DFT results

* InPbSe2 [P4/mmm], on the lattice of InPbS2: r2SCAN meta-GGA density of electronic states g(E) within roughly 0.2 eV on either side of the Fermi level 0.280 states/eV per atom, mean Fermi velocity ⟨vF⟩ 6.587 10⁵ m/s